DFT results

low-density amorphous structure of InGaZnO₄ at 4.75 grams per cubic centimetre, In atom (neighbours O at 2.06, 2.11, 2.13, 2.13 and 2.15 Å; nearest metal Ga at 3.10 Å; 2.54 Å from the defect) at an O vacancy (charge +1; the missing O was bonded to 3 In and 1 Ga; nearest metals In at 2.0 Å, In at 2.3 Å, In at 2.5 Å, Ga at 2.7 Å and Zn at 3.5 Å) | HSE06 on r²SCAN geometries (remark: not checked against measurements; a learned potential made the glass; this method's Ga and In couplings were 30 to 70% too small in two measured radicals; the isotropic part lacks core polarization; this form is never the stable one in HSE06) | a_iso(¹¹⁵In) 62.8 MHz | smallest-magnitude principal value of the ¹¹⁵In hyperfine tensor 60.2 MHz | intermediate-magnitude principal value of the ¹¹⁵In hyperfine tensor 60.6 MHz | largest-magnitude principal value of the ¹¹⁵In hyperfine tensor 67.5 MHz
amorphous In-Ga-Zn oxide (In:Ga:Zn = 4:2:3), In atom (neighbours O at 2.11, 2.13, 2.14 and 2.22 Å; nearest metal Ga at 3.14 Å; 1.69 Å from the defect) with the most spin in its sphere at an O vacancy holding one H (charge 0; as H on metal; the missing O was bonded to 1 In, 1 Ga and 2 Zn; nearest metals In at 1.7 Å, In at 2.2 Å, In at 2.3 Å, Zn at 2.9 Å and Ga at 3.4 Å) | LAK on r²SCAN geometries (remark: not checked against measurements; a learned potential made the glass; the isotropic part lacks core polarization; this form is never the stable one in HSE06) | a_iso(¹¹⁵In) 2249 MHz | smallest-magnitude principal value of the ¹¹⁵In hyperfine tensor 2160 MHz | intermediate-magnitude principal value of the ¹¹⁵In hyperfine tensor 2163 MHz | largest-magnitude principal value of the ¹¹⁵In hyperfine tensor 2425 MHz
amorphous InGaO_x (In/Ga = 3/1), In atom (neighbours O at 2.11, 2.13, 2.24, 2.43, 2.63 and 2.63 Å; nearest metal Ga at 2.96 Å; 1.92 Å from the defect) with the most spin in its sphere at an O vacancy (charge +1; the missing O was bonded to 3 In and 1 Ga; nearest metals Ga at 1.7 Å, In at 1.9 Å, In at 2.4 Å, In at 3.2 Å and Ga at 3.4 Å) | HSE06 on r²SCAN geometries (remark: not checked against measurements; a learned potential made the glass; it may ionize in a larger cell; this method's Ga and In couplings were 30 to 70% too small in two measured radicals; the isotropic part lacks core polarization; this form is never the stable one in HSE06) | a_iso(¹¹⁵In) 3073 MHz | smallest-magnitude principal value of the ¹¹⁵In hyperfine tensor 3007 MHz | intermediate-magnitude principal value of the ¹¹⁵In hyperfine tensor 3009 MHz | largest-magnitude principal value of the ¹¹⁵In hyperfine tensor 3204 MHz
amorphous In-Ga-Zn oxide (In:Ga:Zn = 4:1:1), In atom (neighbours O at 2.03, 2.10, 2.12 and 2.15 Å; nearest metal In at 3.04 Å; 2.24 Å from the defect) at an O vacancy (charge +1; the missing O was bonded to 4 In; nearest metals In at 1.8 Å, In at 2.1 Å, In at 2.2 Å, In at 2.6 Å and In at 3.6 Å) | LAK on r²SCAN geometries (remark: not checked against measurements; a learned potential made the glass; the isotropic part lacks core polarization; this form is never the stable one in HSE06) | a_iso(¹¹⁵In) 88.0 MHz | smallest-magnitude principal value of the ¹¹⁵In hyperfine tensor 76.0 MHz | intermediate-magnitude principal value of the ¹¹⁵In hyperfine tensor 78.0 MHz | largest-magnitude principal value of the ¹¹⁵In hyperfine tensor 110 MHz
amorphous In-Ga-Zn oxide (In:Ga:Zn = 2:1:1), In atom (neighbours O at 2.11, 2.12, 2.17, 2.20 and 2.21 Å; nearest metal Ga at 3.10 Å; 4.76 Å from the defect) at an O vacancy holding one H (charge 0; as H on metal; the missing O was bonded to 1 In, 1 Ga and 1 Zn; nearest metals Zn at 2.0 Å, Ga at 2.2 Å, In at 2.2 Å, Ga at 3.0 Å and Zn at 3.5 Å) | LAK on r²SCAN geometries (remark: not checked against measurements; a learned potential made the glass; the structure isn't a minimum in HSE06; it may ionize in a larger cell; the isotropic part lacks core polarization; this form is never the stable one in HSE06) | a_iso(¹¹⁵In) 84.0 MHz | smallest-magnitude principal value of the ¹¹⁵In hyperfine tensor 72.0 MHz | intermediate-magnitude principal value of the ¹¹⁵In hyperfine tensor 72.0 MHz | largest-magnitude principal value of the ¹¹⁵In hyperfine tensor 107 MHz
amorphous InZnO_x (In/Zn = 1/5), In atom (neighbours O at 2.06, 2.15, 2.17, 2.19 and 2.29 Å; nearest metal Zn at 3.02 Å; 5.62 Å from the defect) at an O vacancy (charge +1; the missing O was bonded to 1 In and 3 Zn; nearest metals Zn at 1.7 Å, Zn at 2.3 Å, Zn at 2.4 Å, In at 2.6 Å and Zn at 3.3 Å) | DFT (r2SCAN) (remark: not checked against measurements; a learned potential made the glass; this method's Ga and In couplings were 30 to 70% too small in two measured radicals; the isotropic part lacks core polarization; this form is never the stable one in HSE06) | a_iso(¹¹⁵In) 98.0 MHz | smallest-magnitude principal value of the ¹¹⁵In hyperfine tensor 95.0 MHz | intermediate-magnitude principal value of the ¹¹⁵In hyperfine tensor 95.0 MHz | largest-magnitude principal value of the ¹¹⁵In hyperfine tensor 103 MHz
amorphous mixed oxide of indium, gallium and zinc in the atomic proportions 5:1:6, In atom (neighbours O at 2.09, 2.14, 2.19, 2.22, 2.23 and 2.25 Å; nearest metal Zn at 3.00 Å; 5.55 Å from the defect) at an O vacancy (charge +1; the missing O was bonded to 2 In and 2 Zn; nearest metals Zn at 2.0 Å, In at 2.0 Å, In at 2.1 Å, Zn at 2.2 Å and Zn at 3.1 Å) | LAK on r²SCAN geometries (remark: not checked against measurements; a learned potential made the glass; it may ionize in a larger cell; the isotropic part lacks core polarization; this form is never the stable one in HSE06) | a_iso(¹¹⁵In) 50.7 MHz | smallest-magnitude principal value of the ¹¹⁵In hyperfine tensor 49.4 MHz | intermediate-magnitude principal value of the ¹¹⁵In hyperfine tensor 49.5 MHz | largest-magnitude principal value of the ¹¹⁵In hyperfine tensor 53.2 MHz
amorphous InGaO_x (In/Ga = 1/2), In atom (neighbours O at 2.10, 2.11, 2.12, 2.18 and 2.29 Å; nearest metal Ga at 3.22 Å; 3.1 Å from the defect) at an O vacancy (charge +1; the missing O was bonded to 1 In and 2 Ga; nearest metals In at 2.1 Å, Ga at 2.3 Å, Ga at 2.4 Å, In at 3.1 Å and Ga at 3.5 Å) | LAK on r²SCAN geometries (remark: not checked against measurements; a learned potential made the glass; the isotropic part lacks core polarization; this form is never the stable one in HSE06) | a_iso(¹¹⁵In) 110 MHz | smallest-magnitude principal value of the ¹¹⁵In hyperfine tensor 106 MHz | intermediate-magnitude principal value of the ¹¹⁵In hyperfine tensor 108 MHz | largest-magnitude principal value of the ¹¹⁵In hyperfine tensor 117 MHz
amorphous In-Ga-Zn oxide (In:Ga:Zn = 1:2:1), In atom (neighbours O at 2.14, 2.15, 2.26 and 2.26 Å; H at 2.23 Å; nearest metal Zn at 3.02 Å; 1.71 Å from the defect) with the most spin in its sphere at an O vacancy holding one H (charge 0; as H on metal; the missing O was bonded to 2 In, 1 Ga and 1 Zn; nearest metals In at 1.7 Å, Zn at 1.9 Å, Ga at 2.5 Å, In at 2.7 Å and Zn at 3.9 Å) | LAK on r²SCAN geometries (remark: not checked against measurements; a learned potential made the glass; the isotropic part lacks core polarization; this form is never the stable one in HSE06) | a_iso(¹¹⁵In) 2890 MHz | smallest-magnitude principal value of the ¹¹⁵In hyperfine tensor 2818 MHz | intermediate-magnitude principal value of the ¹¹⁵In hyperfine tensor 2823 MHz | largest-magnitude principal value of the ¹¹⁵In hyperfine tensor 3028 MHz
amorphous In-Ga-Zn oxide (In:Ga:Zn = 1:3:2), In atom (neighbours O at 2.10, 2.13, 2.19, 2.27 and 2.45 Å; H at 1.99 Å; nearest metal Ga at 3.00 Å; 1.99 Å from the defect) at an O vacancy holding one H (charge 0; as H on metal; the missing O was bonded to 1 In and 2 Ga; nearest metals Ga at 1.6 Å, Ga at 1.9 Å, In at 2.5 Å, Zn at 3.3 Å and In at 3.5 Å) | HSE06 on r²SCAN geometries (remark: not checked against measurements; a learned potential made the glass; it may ionize in a larger cell; this method's Ga and In couplings were 30 to 70% too small in two measured radicals; the isotropic part lacks core polarization; this form is never the stable one in HSE06) | a_iso(¹¹⁵In) 763 MHz | smallest-magnitude principal value of the ¹¹⁵In hyperfine tensor 727 MHz | intermediate-magnitude principal value of the ¹¹⁵In hyperfine tensor 728 MHz | largest-magnitude principal value of the ¹¹⁵In hyperfine tensor 833 MHz
amorphous InZnO_x (In/Zn = 1/2), In atom (neighbours O at 2.07, 2.12, 2.16, 2.27 and 2.30 Å; H at 2.06 Å; nearest metal Zn at 3.00 Å; 2.06 Å from the defect) at interstitial H (charge 0; as H on metal; nearest metals Zn at 1.7 Å, In at 2.1 Å, In at 2.5 Å, Zn at 2.9 Å and Zn at 3.0 Å) | DFT (r2SCAN) (remark: a learned potential made the glass; the structure isn't a minimum in HSE06; this method's Ga and In couplings were 30 to 70% too small in two measured radicals; the isotropic part lacks core polarization; this form is never the stable one in HSE06) | a_iso(¹¹⁵In) -137 MHz | smallest-magnitude principal value of the ¹¹⁵In hyperfine tensor -120 MHz | intermediate-magnitude principal value of the ¹¹⁵In hyperfine tensor -145 MHz | largest-magnitude principal value of the ¹¹⁵In hyperfine tensor -147 MHz
amorphous InZnO_x (In/Zn = 2/1), In atom (neighbours O at 2.10, 2.14, 2.20, 2.23 and 2.25 Å; nearest metal In at 3.07 Å; 3.64 Å from the defect) at interstitial H (charge 0; as H on metal; nearest metals Zn at 1.7 Å, Zn at 2.4 Å, In at 2.8 Å, In at 3.1 Å and Zn at 3.2 Å) | HSE06 on r²SCAN geometries (remark: a learned potential made the glass; the structure isn't a minimum in HSE06; this method's Ga and In couplings were 30 to 70% too small in two measured radicals; the isotropic part lacks core polarization; this form is never the stable one in HSE06) | a_iso(¹¹⁵In) -28.3 MHz | smallest-magnitude principal value of the ¹¹⁵In hyperfine tensor -26.0 MHz | intermediate-magnitude principal value of the ¹¹⁵In hyperfine tensor -29.0 MHz | largest-magnitude principal value of the ¹¹⁵In hyperfine tensor -29.8 MHz